Relaxed structures from a DFT study of Ti on Ga's site at the Ga core of the 30° Shockley partial in GaAs (F-43m)

They can include metastable forms and reference structures, such as a clean host or a free molecule. Learned potentials proposed many of the starting structures, and made any amorphous part.

The defect in the dipole's cell (As288Ga287Ti, charge +1), relaxed in r2SCAN:
576
Lattice="21.4436 -19.6645 0.9696 20.3312 19.6645 -0.8532 0 0 16.0337" pbc="T T T"
As 12.494 9.406 -0.357
Ga 28.722 10.227 -0.292
As 17.194 6.134 -0.183
As 24.146 6.128 -0.153
Ga 19.513 6.945 -0.151
Ga 26.45 6.943 -0.207
As 19.487 9.397 -0.164
As 26.425 9.392 -0.212
Ga 14.829 10.214 -0.233
Ga 21.803 10.21 -0.16
As 14.856 12.675 -0.206
Ga 24.114 13.479 -0.153
As 21.909 2.855 -0.07
Ga 17.259 3.684 -0.117
Ga 24.208 3.68 -0.098
As 21.805 12.664 -0.125
Ga 17.188 13.488 -0.134
As 24.137 15.933 -0.079
Ga 22.025 0.405 0.049
As 17.252 15.944 -0.05
Ga 19.583 16.779 -0.023
As 12.97 -0.456 0.142
Ga 15.215 0.415 0.054
Ga 12.989 -2.917 0.287
Ga 26.883 -2.868 0.258
As 29.294 -6.944 0.409
As 31.65 -3.599 0.423
Ga 10.731 -6.304 0.466
Ga 31.624 -6.086 0.506
As 10.758 -3.895 0.474
As 8.393 -7.006 0.592
Ga 6.1 -2.9 0.717
Ga 34.008 -2.814 0.861
As 6.139 -0.426 0.857
Ga 3.901 0.443 0.963
As 41.221 -0.422 1.094
Ga 38.933 0.414 1.152
As 4.219 2.885 1.201
As 34.144 -0.366 1.254
Ga 6.581 3.685 1.266
As 6.635 6.143 1.37
Ga 34.485 3.748 1.492
As 34.523 6.189 1.527
Ga 8.981 6.925 1.559
Ga 11.328 10.245 1.622
As 11.427 2.809 1.683
As 32.176 2.995 1.659
As 13.688 6.13 1.723
Ga 29.909 6.997 1.663
As 29.891 9.435 1.687
As 9.583 -0.622 1.762
Ga 13.742 3.675 1.799
As 27.62 6.139 1.787
Ga 16.015 6.946 1.806
As 16 9.403 1.785
As 22.959 9.393 1.841
Ga 18.325 10.215 1.838
Ga 25.268 10.205 1.801
As 25.262 12.655 1.832
As 18.431 2.858 1.911
As 25.372 2.858 1.911
Ga 20.74 3.675 1.922
Ga 27.661 3.688 1.87
As 20.676 6.126 1.862
Ga 22.986 6.942 1.853
As 18.339 12.671 1.873
Ga 20.659 13.489 1.891
As 29.988 -0.499 2.01
Ga 25.503 0.409 2.036
As 20.71 15.944 1.973
Ga 23.026 16.776 1.955
As 16.279 -0.415 2.114
As 23.212 -0.422 2.054
Ga 11.766 0.396 2.075
Ga 18.575 0.41 2.071
As 18.729 -16.787 2.2
Ga 21.042 -15.956 2.17
As 21.105 -13.501 2.247
As 21.045 -3.685 2.193
Ga 16.41 -2.867 2.217
Ga 23.356 -2.872 2.201
Ga 16.498 -12.668 2.305
Ga 23.426 -12.685 2.259
As 16.501 -10.219 2.33
As 23.448 -10.228 2.29
Ga 18.811 -9.405 2.288
Ga 25.773 -9.421 2.335
As 18.79 -6.952 2.273
As 25.765 -6.962 2.313
Ga 14.157 -6.158 2.349
Ga 21.102 -6.138 2.259
As 14.118 -3.704 2.306
As 28.056 -3.696 2.309
Ga 32.147 0.647 2.348
Ga 28.091 -6.156 2.388
Ga 9.557 -3.01 2.406
Ga 30.399 -2.909 2.387
As 30.448 -10.263 2.488
Ga 11.877 -9.44 2.461
As 11.862 -6.998 2.491
As 32.795 -6.942 2.545
Ga 7.234 -6.199 2.611
As 7.251 -3.756 2.667
Ga 7.493 0.414 2.744
Ga 35.137 -6.155 2.758
As 35.194 -3.696 2.841
Ga 37.549 -2.889 2.933
As 2.832 -0.424 2.972
Ga 0.548 0.422 3.03
As 37.778 -0.434 3.134
Ga 35.496 0.374 3.219
As 7.796 2.827 3.259
As 35.614 2.859 3.445
Ga 10.169 3.585 3.609
As 10.163 6.07 3.596
Ga 33.38 6.993 3.552
Ga 31.077 3.854 3.677
As 31.049 6.265 3.671
Ga 12.492 6.928 3.702
As 12.494 9.403 3.655
Ga 28.736 10.225 3.713
As 14.926 2.855 3.847
As 28.838 2.861 3.846
As 17.188 6.127 3.827
Ga 26.458 6.951 3.8
As 19.488 9.396 3.843
As 26.431 9.401 3.793
Ga 14.826 10.218 3.778
Ga 21.805 10.213 3.849
As 14.847 12.682 3.806
As 21.912 2.855 3.935
Ga 17.251 3.673 3.896
Ga 24.209 3.677 3.914
As 24.155 6.128 3.853
Ga 19.508 6.942 3.859
As 21.816 12.669 3.882
Ga 17.18 13.489 3.88
Ga 24.129 13.489 3.854
As 24.181 15.947 3.927
Ga 28.883 0.388 4.039
As 17.235 15.945 3.97
Ga 19.563 16.777 3.991
As 19.765 -0.418 4.066
As 26.612 -0.434 4.072
Ga 15.057 0.411 4.088
Ga 22.055 0.407 4.051
As 22.183 -16.782 4.168
Ga 17.579 -15.96 4.22
Ga 24.512 -15.953 4.182
As 17.579 -3.69 4.218
As 24.527 -3.697 4.229
Ga 19.879 -2.869 4.188
As 12.734 -0.436 4.198
As 17.638 -13.503 4.292
As 24.582 -13.498 4.267
Ga 19.949 -12.683 4.26
Ga 26.914 -12.689 4.333
As 19.964 -10.226 4.29
Ga 15.35 -9.41 4.347
Ga 22.28 -9.413 4.29
As 15.328 -6.963 4.338
As 22.264 -6.958 4.273
Ga 24.583 -6.151 4.302
Ga 17.632 -6.141 4.279
Ga 12.941 -2.884 4.298
Ga 26.843 -2.88 4.271
As 13.05 -10.238 4.432
As 26.948 -10.227 4.354
As 29.297 -6.944 4.42
As 31.673 -3.615 4.446
Ga 29.283 -9.418 4.466
Ga 10.672 -6.141 4.483
Ga 31.631 -6.098 4.519
As 10.638 -3.662 4.498
As 8.384 -6.992 4.599
Ga 6.17 -2.901 4.719
As 6.415 -0.438 4.815
Ga 34.051 -2.85 4.852
Ga 4.089 0.417 4.935
Ga 32.225 0.647 4.866
As 41.147 -0.423 5.121
As 34.359 -0.427 5.245
Ga 38.86 0.418 5.19
As 4.248 2.873 5.199
Ga 6.596 3.675 5.26
As 6.645 6.137 5.366
Ga 34.513 3.756 5.47
As 34.533 6.195 5.535
As 32.226 2.977 5.618
Ga 8.986 6.925 5.561
Ga 11.328 10.246 5.633
As 11.385 2.785 5.715
As 13.676 6.114 5.738
Ga 29.9 7.011 5.702
As 29.889 9.445 5.708
Ga 13.722 3.65 5.817
Ga 27.658 3.69 5.831
As 27.615 6.142 5.795
Ga 16.007 6.936 5.815
As 15.996 9.395 5.792
As 22.958 9.39 5.848
Ga 18.323 10.209 5.844
Ga 25.267 10.2 5.809
As 25.257 12.648 5.845
As 18.436 2.858 5.918
As 25.368 2.857 5.921
Ga 20.744 3.674 5.929
As 20.679 6.125 5.868
Ga 22.989 6.939 5.857
As 18.342 12.666 5.877
Ga 20.662 13.488 5.894
Ga 23.033 16.782 5.948
As 30.238 -0.361 5.971
Ga 18.593 0.41 6.045
As 20.717 15.944 5.971
As 16.303 -0.421 6.062
As 23.184 -0.425 6.083
Ga 25.467 0.405 6.06
As 18.713 -16.785 6.211
Ga 21.031 -15.954 6.181
As 21.038 -3.688 6.209
Ga 16.412 -2.872 6.211
Ga 23.347 -2.875 6.212
As 21.1 -13.499 6.257
Ga 16.505 -12.664 6.312
Ga 23.42 -12.678 6.27
As 16.503 -10.216 6.343
As 23.448 -10.222 6.298
Ga 18.812 -9.404 6.3
Ga 25.775 -9.412 6.346
As 18.787 -6.952 6.288
As 25.773 -6.952 6.32
Ga 14.162 -6.16 6.343
Ga 21.098 -6.141 6.272
As 14.12 -3.708 6.284
As 28.071 -3.667 6.304
Ga 30.395 -2.801 6.345
Ga 11.627 0.384 6.272
Ga 11.877 -9.441 6.436
As 11.866 -7.001 6.433
Ga 28.101 -6.132 6.394
As 30.45 -10.263 6.496
As 32.793 -6.943 6.562
Ga 7.228 -6.212 6.629
Ga 9.524 -3.008 6.623
As 7.226 -3.773 6.712
Ga 35.132 -6.15 6.777
As 35.179 -3.689 6.878
As 2.868 -0.416 6.91
Ga 7.351 0.435 6.945
Ga 37.53 -2.877 6.954
Ga 0.578 0.423 6.984
As 37.698 -0.416 7.187
As 9.517 -0.615 7.254
Ga 35.406 0.451 7.308
As 7.758 2.854 7.288
As 35.599 2.906 7.466
Ga 10.147 3.603 7.632
As 10.154 6.082 7.608
Ga 33.374 6.999 7.558
Ga 31.08 3.736 7.657
As 31.07 6.185 7.666
Ga 12.488 6.932 7.713
As 12.494 9.406 7.664
Ga 28.722 10.227 7.724
As 28.81 2.891 7.836
As 17.194 6.134 7.834
Ga 26.451 6.944 7.806
As 26.425 9.393 7.803
Ga 14.829 10.215 7.785
As 14.855 12.676 7.812
Ga 28.982 0.449 7.926
As 14.948 2.853 7.854
As 21.91 2.853 7.947
Ga 17.26 3.683 7.901
Ga 24.21 3.676 7.919
As 24.148 6.126 7.863
Ga 19.513 6.944 7.866
As 19.487 9.397 7.852
Ga 21.803 10.21 7.857
As 21.804 12.664 7.892
Ga 17.187 13.489 7.883
Ga 24.114 13.48 7.863
As 24.137 15.933 7.938
As 26.692 -0.412 8.039
As 17.252 15.945 7.968
Ga 19.583 16.78 7.994
As 19.723 -0.416 8.087
Ga 15.217 0.414 8.073
Ga 22.021 0.402 8.07
As 22.191 -16.782 8.166
Ga 17.581 -15.955 8.237
Ga 24.521 -15.955 8.179
As 17.562 -3.685 8.23
As 24.538 -3.687 8.233
Ga 19.865 -2.867 8.199
As 12.971 -0.456 8.159
As 17.638 -13.498 8.303
As 24.586 -13.5 8.267
Ga 19.95 -12.68 8.271
Ga 26.92 -12.697 8.334
As 19.968 -10.225 8.299
Ga 22.284 -9.409 8.3
As 15.313 -6.958 8.35
As 22.271 -6.954 8.281
Ga 17.62 -6.138 8.29
Ga 24.59 -6.142 8.307
Ga 12.99 -2.917 8.304
Ga 26.855 -2.862 8.265
As 13.029 -10.218 8.44
As 26.95 -10.232 8.36
Ga 15.339 -9.409 8.356
As 29.293 -6.94 8.426
As 31.643 -3.588 8.43
Ga 29.282 -9.416 8.472
Ga 10.731 -6.304 8.483
Ga 31.621 -6.074 8.522
As 10.759 -3.895 8.491
As 8.393 -7.005 8.608
Ga 6.1 -2.9 8.734
Ga 34.003 -2.812 8.874
As 6.139 -0.426 8.873
Ga 3.901 0.444 8.979
As 41.22 -0.421 9.108
Ga 38.931 0.416 9.164
As 4.218 2.886 9.218
As 34.175 -0.368 9.275
Ga 6.58 3.686 9.283
As 6.635 6.144 9.387
Ga 34.494 3.755 9.508
As 34.529 6.195 9.543
Ga 8.981 6.928 9.576
Ga 11.326 10.254 9.641
As 11.427 2.809 9.7
As 32.191 3.008 9.67
As 13.689 6.13 9.741
Ga 29.909 7.002 9.677
As 29.893 9.439 9.704
As 9.582 -0.621 9.779
Ga 13.743 3.674 9.816
As 27.62 6.146 9.8
Ga 16.016 6.947 9.823
As 16 9.403 9.802
Ga 25.268 10.207 9.815
As 25.262 12.656 9.848
As 18.433 2.858 9.93
As 25.38 2.861 9.926
Ga 20.742 3.675 9.938
Ga 27.67 3.695 9.855
As 20.677 6.126 9.879
Ga 22.987 6.942 9.866
As 22.959 9.393 9.857
Ga 18.325 10.215 9.854
As 18.339 12.671 9.89
Ga 20.659 13.49 9.907
As 30.047 -0.408 9.973
Ga 25.515 0.41 10.029
As 20.709 15.945 9.99
Ga 23.026 16.776 9.972
As 16.281 -0.414 10.134
As 23.22 -0.419 10.072
Ga 11.766 0.396 10.092
Ga 18.579 0.41 10.092
As 18.729 -16.786 10.215
Ga 21.042 -15.956 10.186
As 21.045 -3.684 10.211
Ga 16.412 -2.867 10.235
Ga 23.355 -2.87 10.215
As 21.106 -13.501 10.264
Ga 16.502 -12.664 10.322
Ga 23.426 -12.684 10.276
As 16.504 -10.216 10.347
As 23.449 -10.227 10.306
Ga 18.813 -9.403 10.305
As 18.791 -6.951 10.29
As 25.767 -6.958 10.328
Ga 21.102 -6.137 10.276
As 14.119 -3.703 10.323
As 28.051 -3.681 10.31
Ga 32.18 0.662 10.326
Ga 25.773 -9.416 10.352
Ga 14.158 -6.156 10.367
Ga 28.091 -6.14 10.402
Ga 9.557 -3.01 10.422
Ga 30.369 -2.825 10.355
As 30.448 -10.259 10.505
Ga 11.878 -9.437 10.477
As 11.864 -6.995 10.509
As 32.792 -6.931 10.563
Ga 7.234 -6.199 10.627
As 7.251 -3.755 10.683
Ga 35.136 -6.151 10.774
Ga 7.493 0.414 10.761
As 35.19 -3.693 10.857
Ga 37.548 -2.889 10.95
As 2.83 -0.424 10.988
Ga 0.546 0.422 11.046
As 37.795 -0.435 11.153
Ga 35.518 0.373 11.242
As 7.796 2.827 11.275
As 35.619 2.86 11.463
Ga 10.169 3.585 11.626
As 10.163 6.071 11.613
Ga 33.384 6.997 11.567
Ga 31.091 3.859 11.689
As 31.054 6.27 11.684
Ga 12.491 6.93 11.719
As 12.494 9.405 11.67
Ga 28.737 10.228 11.728
As 28.841 2.889 11.848
As 17.188 6.127 11.844
Ga 26.457 6.96 11.805
As 26.431 9.408 11.809
Ga 14.826 10.22 11.794
As 14.846 12.683 11.823
As 14.927 2.854 11.864
Ga 17.252 3.674 11.913
Ga 24.214 3.681 11.919
As 24.156 6.132 11.868
Ga 19.509 6.942 11.875
As 19.488 9.396 11.86
Ga 21.805 10.213 11.865
As 21.816 12.669 11.899
Ga 17.179 13.49 11.897
Ga 24.13 13.489 11.871
As 24.181 15.947 11.944
Ga 28.903 0.42 11.971
As 21.917 2.857 11.953
As 17.233 15.945 11.988
Ga 19.562 16.777 12.008
As 19.775 -0.415 12.088
As 26.636 -0.42 12.079
Ga 15.058 0.411 12.106
Ga 22.07 0.408 12.068
As 22.182 -16.781 12.185
Ga 17.582 -15.959 12.238
Ga 24.512 -15.952 12.198
As 17.582 -3.687 12.236
As 24.535 -3.69 12.244
Ga 19.883 -2.867 12.207
As 12.734 -0.435 12.215
As 17.641 -13.501 12.309
As 24.583 -13.497 12.284
Ga 19.952 -12.681 12.277
Ga 26.915 -12.686 12.35
As 19.966 -10.224 12.307
Ga 22.283 -9.409 12.307
As 22.268 -6.954 12.29
Ga 17.634 -6.139 12.296
Ga 24.588 -6.145 12.316
Ga 12.942 -2.884 12.316
Ga 26.851 -2.867 12.277
As 13.052 -10.235 12.448
As 26.95 -10.223 12.371
Ga 15.353 -9.407 12.364
As 15.331 -6.96 12.355
As 29.298 -6.934 12.432
As 31.658 -3.574 12.436
Ga 29.284 -9.411 12.482
Ga 10.672 -6.14 12.5
Ga 31.626 -6.067 12.53
As 10.638 -3.661 12.515
As 8.385 -6.99 12.616
Ga 6.169 -2.901 12.736
As 6.414 -0.438 12.832
Ga 32.302 0.66 12.799
Ga 34.047 -2.847 12.869
Ga 4.088 0.417 12.951
As 41.151 -0.423 13.141
Ga 38.865 0.418 13.213
As 4.247 2.873 13.216
As 34.396 -0.434 13.274
Ga 6.596 3.676 13.276
As 6.646 6.137 13.383
Ga 34.517 3.759 13.487
As 32.232 2.97 13.63
As 34.537 6.197 13.55
Ga 8.986 6.926 13.577
Ga 11.327 10.251 13.646
As 11.385 2.785 13.731
Ga 29.905 7.016 13.712
As 29.891 9.449 13.724
Ga 13.722 3.65 13.833
Ga 27.651 3.722 13.814
As 13.676 6.114 13.753
As 27.614 6.165 13.807
Ga 16.007 6.937 13.831
As 15.997 9.396 13.808
Ga 25.267 10.201 13.827
As 30.294 -0.326 13.944
As 18.438 2.859 13.934
As 25.372 2.869 13.936
Ga 20.745 3.676 13.944
As 20.679 6.126 13.885
Ga 22.989 6.94 13.872
As 22.958 9.391 13.865
Ga 18.323 10.21 13.861
As 25.257 12.649 13.863
As 18.342 12.666 13.894
Ga 20.662 13.488 13.911
As 20.717 15.944 13.988
Ga 23.033 16.782 13.965
As 16.305 -0.42 14.079
As 23.211 -0.416 14.105
Ga 18.595 0.411 14.061
Ga 25.499 0.421 14.064
As 18.715 -16.784 14.23
Ga 21.032 -15.953 14.199
As 21.048 -3.682 14.227
Ga 16.413 -2.871 14.228
Ga 23.36 -2.868 14.228
As 21.101 -13.498 14.274
Ga 16.508 -12.662 14.328
Ga 23.422 -12.676 14.287
As 23.451 -10.219 14.315
Ga 18.815 -9.401 14.317
As 18.791 -6.949 14.305
As 25.778 -6.946 14.336
Ga 21.103 -6.136 14.288
As 14.121 -3.708 14.301
As 28.079 -3.659 14.315
Ga 11.626 0.384 14.288
As 16.506 -10.214 14.36
Ga 25.777 -9.408 14.363
As 11.867 -7 14.45
Ga 14.163 -6.159 14.36
Ga 28.107 -6.128 14.41
Ga 30.406 -2.802 14.376
As 30.45 -10.261 14.51
Ga 11.879 -9.44 14.452
As 32.791 -6.935 14.57
Ga 7.228 -6.212 14.647
Ga 9.524 -3.008 14.64
As 7.226 -3.773 14.729
Ga 35.131 -6.15 14.794
As 35.177 -3.69 14.894
As 2.869 -0.416 14.928
Ga 37.528 -2.877 14.972
Ga 0.58 0.422 15.004
Ga 7.35 0.434 14.962
As 37.703 -0.417 15.212
As 9.516 -0.615 15.27
Ga 35.412 0.452 15.336
As 7.758 2.853 15.304
As 35.599 2.906 15.486
Ga 10.147 3.602 15.648
As 10.154 6.081 15.624
Ga 33.375 6.994 15.573
Ga 31.092 3.732 15.666
As 31.065 6.184 15.68
Ga 12.487 6.932 15.727
As 28.786 2.893 15.841
As 14.948 2.853 15.87
Ti 29.101 0.432 15.956
As 19.727 -0.415 16.101
As 26.742 -0.382 16.08
As 22.191 -16.783 16.184
Ga 24.521 -15.955 16.196
As 17.563 -3.684 16.246
Ga 19.867 -2.866 16.215
Ga 17.581 -15.954 16.256
As 17.639 -13.498 16.321
As 24.586 -13.5 16.284
Ga 19.952 -12.678 16.288
As 19.971 -10.222 16.316
Ga 22.288 -9.405 16.317
As 22.278 -6.947 16.298
Ga 17.62 -6.138 16.306
Ga 24.6 -6.136 16.325
As 24.554 -3.673 16.253
Ga 26.921 -12.698 16.351
As 26.95 -10.233 16.377
Ga 15.338 -9.411 16.373
As 15.313 -6.959 16.366
As 13.027 -10.221 16.457
Ga 29.283 -9.42 16.488
